Computed values

Calculations on ScPt3Al2 (space group P63/mmc) with DFT-r2SCAN yield an atomic volume of 15.9 Å³ per atom. Calculations on tetragonal Cu4Hf3 (space group I4/mmm) with DFT-r2SCAN yield an atomic volume of 15.9 Å³ per atom.